Compound	Symmetry	System	Theory	Result
tetragonal LaWRu4Ge3	No. 107	-	r2SCAN meta-GGA	volumetric mass density 10.43 g cm⁻³; atomisation energy per atom 5.89 eV atom⁻¹; density of states at the Fermi level 0.309 per eV per atom
monoclinic CoFeO(PO4)	No. 15	-	r²SCAN+U	volumetric mass density 4.24 g cm⁻³; energy above the convex hull of competing phases 15 meV per atom
Ni5Sb2	C2/m	-	DFT (PBE)	volumetric mass density 9.27 g cm⁻³; energy above the convex hull of competing phases 3 meV per atom; atomisation energy per atom 4.32 eV atom⁻¹; density of states at the Fermi level 0.80 per eV per atom
Zr2(CN2)N2	P-3m1	-	r²SCAN+rVV10	volumetric mass density 4.76 g cm⁻³; energy above the convex hull of competing phases -70 meV per atom; atomisation energy per atom 6.88 eV atom⁻¹
monoclinic Li2SrAs2	No. 11	-	r²SCAN+rVV10	volumetric mass density 4.12 g cm⁻³; energy above the convex hull of competing phases 50 meV per atom; atomisation energy per atom 3.21 eV atom⁻¹; density of states at the Fermi level 0.19 per eV per atom
hexagonal ZrCo3BeB	No. 191	without spin polarization	r2SCAN meta-GGA	volumetric mass density 7.45 g cm⁻³; atomisation energy per atom 5.35 eV atom⁻¹; density of states at the Fermi level 0.401 per eV per atom
cubic LiCa2Tl	No. 225	-	DFT (PBE)	volumetric mass density 4.19 g cm⁻³; energy above the convex hull of competing phases -17 meV per atom; atomisation energy per atom 2.15 eV atom⁻¹; density of states at the Fermi level 0.60 per eV per atom
trigonal RaSr2I6	No. 162	-	r²SCAN+rVV10	volumetric mass density 4.41 g cm⁻³; energy above the convex hull of competing phases 64 meV per atom; atomisation energy per atom 3.51 eV atom⁻¹
rhombohedral lithium aluminum disulfide (LiAlS2)	No. 166	-	r²SCAN+rVV10	volumetric mass density 2.59 g cm⁻³; energy above the convex hull of competing phases 48 meV per atom; atomisation energy per atom 4.30 eV atom⁻¹
BaGeO2	Cc	-	r2SCAN meta-GGA	volumetric mass density 5.33 g cm⁻³; atomisation energy per atom 5.04 eV atom⁻¹
monoclinic Ag2Re4O13	No. 10	-	DFT (PBEsol)	volumetric mass density 7.70 g cm⁻³; density of states at the Fermi level 0.30 per eV per atom
LiInO2	I41/amd	-	r2SCAN meta-GGA	volumetric mass density 5.86 g cm⁻³; energy above the convex hull of competing phases -44 meV per atom; atomisation energy per atom 4.36 eV atom⁻¹